Mg4Pd2CuAu (R-3m) / DFT-r2SCAN / width of the hyperbolic region: 0.00 eV / mean interband ε″ (800–2500 nm): 18
hexagonal Ga$_{3}$Ge$_{2}$NiY$_{3}$ (P$\bar{6}$2m, hexagonal) / DFT-r2SCAN / DOS at E$_{F}$: 0.44 per eV per atom
Ta2MoIr (Fm-3m) / DFT-r2SCAN / C$_{abs}$/V of a small sphere in water (400–700 nm): 6.7 μm²/μm³ / C$_{abs}$/V of a small sphere in water (700–1350 nm): 4.0 μm²/μm³
NiCuZn2 (Fm-3m) / DFT-r2SCAN / Cu–Zn nearest-neighbor distance: 2.50 Å / Ni–Zn nearest-neighbor distance: 2.50 Å
tetragonal O$_{4}$PbRa$_{2}$ (I4/mmm, tetragonal) / DFT-HSE06 / calculated band gap: 2.18 eV
triclinic C$_{11}$H$_{11}$N$_{3}$O$_{2}$S (P$\bar{1}$, triclinic) / r2SCAN+SOC / valence-band spin splitting: 0.00 meV / k-linear spin-splitting coefficient of the valence band: 0.00 eV Å / spin-orbit-induced spin splitting in the conduction band: 0.00 meV / spin-splitting coefficient α$_{CB}$: 0.00 eV Å
tetragonal Mg$_{2}$Pd$_{9}$Sn (P4/mmm, tetragonal) / DFT-r2SCAN / Fermi-level density of states g(E$_{F}$) in the presence of SOC: 0.87 per eV per atom
monoclinic Au$_{5}$Y (Cm, monoclinic) / DFT-r2SCAN / number of electrons in occupied 4d states per Y atom: 2.1 / band center ε_4d − E$_{F}$ of occupied Y states: -3.27 eV / number of electrons in occupied 5d states per Au atom: 9.7 / band center ε_5d − E$_{F}$ of occupied Au states: -4.71 eV
monoclinic Ac$_{2}$MoO$_{6}$Sc (P2$_{1}$/c, monoclinic) / r2SCAN+U / ⟨V$_{Bader}$⟩(Sc): 8.1 Å^3 / ⟨V$_{Bader}$⟩(Ac): 20.8 Å^3 / ⟨V$_{Bader}$⟩(Mo): 11.9 Å^3 / ⟨V$_{Bader}$⟩(O): 13.1 Å^3
monoclinic AuPRbSSe$_{2}$ (C2/m, monoclinic) / r2SCAN+rVV10 / calculated band gap: 1.37 eV
tetragonal Ge$_{2}$LaNiRh (I$\bar{4}$m2, tetragonal) / DFT-r2SCAN / R(450 nm): 44 % / R(550 nm): 45 % / R(633 nm): 44 % / R(650 nm): 44 %
Na2RhF5 (Cmcm) / DFT-r2SCAN / effective mass of holes in the a direction: 2.7 m_e / effective hole mass along the crystallographic c axis: 48 m_e